Computed values

crystal & symmetry & system & method & remark & result \\
\hline
LaAg$_{2}$Zn & R-3m & neutral point defect Zn$_{La}$, 32-atom simulation cell & vdW-DF-cx & - & N(E) within ~0.4 eV of E$_{F}$ 0.590 states/eV per atom \\
Ni2Cu3Al3 & P-62m & neutral Al-on-Ni antisite, 24-atom cell & MS-PBEl & - & N(E) within ~0.4 eV of E$_{F}$ 0.221 states/eV per atom \\
MoPt2-type WPt$_{2}$ & - & - & OFR2 & - & N(E) within ~0.4 eV of E$_{F}$ 0.518 states/eV per atom \\
Ir$_{3}$Al$_{4}$ & R-3m & - & rev-vdW-DF2 & - & N(E) within ~0.4 eV of E$_{F}$ 0.398 states/eV per atom \\
YScIr & Pnma & - & r2SCAN+rVV10 & - & N(E) within ~0.4 eV of E$_{F}$ 0.811 states/eV per atom \\
Hf2Zr2S5Te3 & P1 & neutral Te vacancy (site 3 of 3), 24-atom cell & vdW-DF3-opt2 & - & N(E) within ~0.4 eV of E$_{F}$ 0.324 states/eV per atom \\
Ti4CuAl & P4/mmm & neutral Cu-on-Ti antisite (next to 4 Al and 8 Ti), 24-atom cell & MS0 & doubtful: the average over energy may be far from the value at the Fermi level itself, and can even change the other way & N(E) within ~0.4 eV of E$_{F}$ 0.821 states/eV per atom \\
ScRh$_{2}$CoB & P4/mmm & - & HSE06 & - & N(E) within ~0.4 eV of E$_{F}$ 0.286 states/eV per atom; spin polarisation in the vicinity of the Fermi level -23.32 %; largest local magnetic moment (spin contribution) 1.766 Bohr magnetons \\
Si$_{4}$C$_{3}$Ge & Pm & neutral point defect Si$_{Ge}$, 32-atom simulation cell & PBEsol & - & N(E) within ~0.4 eV of E$_{F}$ 0.134 states/eV per atom \\
MnIrPtGa & I-4m2 & point defect Cd$_{Ga}$, substitution level 1/8 & r2SCAN & - & N(E) within ~0.4 eV of E$_{F}$ 0.243 states/eV per atom; spin polarisation in the vicinity of the Fermi level -4.06 %; net spin magnetisation per cell 0.153 Bohr magnetons; largest local magnetic moment (spin contribution) 3.982 Bohr magnetons \\
Nb$_{2}$W$_{2}$S$_{7}$Te & P3m1 & - & HSE12s & - & N(E) within ~0.4 eV of E$_{F}$ 0.398 states/eV per atom \\
Cr$_{3}$MnGa$_{2}$ & P4mm & point defect Al$_{Ga}$ (next to 6 Cr, 4 Ga and 4 Mn), substitution level 1/8 & PBEsol & - & N(E) within ~0.4 eV of E$_{F}$ 0.782 states/eV per atom \\
MnCo4Ge6 & I-42m & - & LDA & - & N(E) within ~0.4 eV of E$_{F}$ 0.436 states/eV per atom; spin polarisation in the vicinity of the Fermi level -17.91 %; largest local magnetic moment (spin contribution) 4.059 Bohr magnetons \\
TiTaPtS$_{6}$ & P1 & - & BEEF-vdW & doubtful: the cells may differ in a second way, such as a distortion that only some of them made, so their differences needn't come from the stated change & N(E) within ~0.4 eV of E$_{F}$ 0.442 states/eV per atom \\
Mo3VS6Se2 & P-6m2 & Sb substituting for S (site 2 of 3), 1 in 18 & optPBE-vdW & - & N(E) within ~0.4 eV of E$_{F}$ 0.286 states/eV per atom; spin polarisation in the vicinity of the Fermi level -0.72 %; net spin magnetisation per cell 2.767 Bohr magnetons; largest local magnetic moment (spin contribution) 0.908 Bohr magnetons \\
CrB-type scandium monosilicide & - & point defect Hf$_{Sc}$, substitution level 1/14 & AM05 & - & N(E) within ~0.4 eV of E$_{F}$ 0.522 states/eV per atom \\
Y$_{4}$Au$_{3}$Zn & P4/mmm & - & HSE06 & - & N(E) within ~0.4 eV of E$_{F}$ 0.475 states/eV per atom \\
Ti$_{2}$TaNbC$_{3}$ & R3m & neutral point defect V$_{Ta}$, 28-atom simulation cell & r2SCAN+SOC & - & N(E) within ~0.4 eV of E$_{F}$ 0.486 states/eV per atom \\
TaW$_{2}$MoN$_{4}$ & P-6m2 & point defect O$_{N}$ (next to 3 Mo and 3 W), substitution level 1/16 & HSE06 & - & N(E) within ~0.4 eV of E$_{F}$ 0.267 states/eV per atom \\
TiNbW2Al12 & Pmmm & neutral Ti-on-Al antisite (site 4 of 6), 32-atom cell & mBEEF & - & N(E) within ~0.4 eV of E$_{F}$ 0.362 states/eV per atom \\
HfTa3Si2 & Fmm2 & neutral Hf vacancy, 36-atom cell & PBEsol & - & N(E) within ~0.4 eV of E$_{F}$ 0.562 states/eV per atom \\
NaInGe & F-43m & - & HSE06 & - & N(E) within ~0.4 eV of E$_{F}$ 0.049 states/eV per atom \\
Hf$_{3}$TaSiGe & Aem2 & - & BLYP & - & N(E) within ~0.4 eV of E$_{F}$ 0.428 states/eV per atom \\
Ta$_{2}$NbIr & P4$_{2}$/mmc & neutral point defect V$_{Nb}$, 32-atom simulation cell & HSE06 & - & N(E) within ~0.4 eV of E$_{F}$ 0.462 states/eV per atom \\
Fe$_{3}$O$_{4}$ (triiron tetraoxide) & Fd-3m & point defect Mo$_{Fe}$ (4-fold site), substitution level 1/12 & r2SCAN & doubtful & N(E) within ~0.4 eV of E$_{F}$ 0.499 states/eV per atom; spin polarisation in the vicinity of the Fermi level -99.99 %; net spin magnetisation per cell 48 Bohr magnetons; largest local magnetic moment (spin contribution) 3.860 Bohr magnetons \\
Ni$_{6}$AgS$_{8}$ & R-3 & point defect Se$_{S}$ (next to 1 Ag and 3 Ni), substitution level 1/16 & r2SCAN+SOC & - & N(E) within ~0.4 eV of E$_{F}$ 0.531 states/eV per atom \\
Ba3In2BiSb3 & Cm & - & PBEsol & - & N(E) within ~0.4 eV of E$_{F}$ 0.276 states/eV per atom; E$_{mix}$ (ref. Ba$_{3}$In$_{2}$Bi$_{4}$ and Ba$_{3}$In$_{2}$Sb$_{4}$, both C2/m) 0.377 meV atom⁻¹ \\
monoclinic Bi₂IrSc₄ & C2/c, No. 15 & - & PBEsol & - & N(E) within ~0.4 eV of E$_{F}$ 0.694 states/eV per atom \\
La$_{3}$Ag$_{3}$In & P-1 & - & vdW-DF & - & N(E) within ~0.4 eV of E$_{F}$ 1.116 states/eV per atom \\
Pt$_{4}$AuZn$_{10}$ & C2/m & neutral point defect Au$_{Pt}$ (site 2 of 2), 45-atom simulation cell & PBEsol & - & N(E) within ~0.4 eV of E$_{F}$ 0.329 states/eV per atom \\
Ta$_{2}$VCr & P4/mmm & - & HISS & - & N(E) within ~0.4 eV of E$_{F}$ 0.876 states/eV per atom \\
Sr$_{2}$ScZrO$_{6}$ & C2/m & point defect N$_{O}$ (3-fold site), substitution level 1/18 & r2SCAN & - & N(E) within ~0.4 eV of E$_{F}$ 0.653 states/eV per atom \\